Compound, Symmetry, System, Functional, Remark, Result
Zn2CdS2Se, P3m1, -, WC, -, hole mass (harmonic mean over directions) 0.332 m_e
Sc3InN4, C2/m, -, LAK, doubtful: it includes the strain energy of another functional's geometry, formation energy -1.5 eV/atom
AgCu3Mg2, R-3m, -, r2SCAN+D4, doubtful: it includes the strain energy of another functional's geometry, formation energy -0.1 eV/atom
In3As2Sb, Pm, -, MACE-MPA-0+D3(BJ) (machine-learned potential), -, lowest optical phonon at the zone centre (negative if imaginary) 30.32 cm⁻¹
Al3TiO6, R3, -, MACE-MPA-0 (machine-learned potential), -, volume 9 Å³/atom
CoMoSi, F-43m, -, SevenNet-0 (machine-learned potential), -, shear modulus (Hill average) 24.65 GPa; Young's modulus (Hill average) 70.79 GPa; elastic constant C11 243.2 GPa; elastic constant C12 153.6 GPa; elastic constant C44 16.14 GPa; Poisson's ratio (Hill average) 0.436
SnZrHf2O8, Pmm2, -, r2SCAN, doubtful, hole mass (harmonic mean over directions) 1.553 m_e
Sc2AlBiO6, R3, -2% biaxial strain in the (0001) plane, PET-MAD-S 1.6 (machine-learned potential), -, volume 11 Å³/atom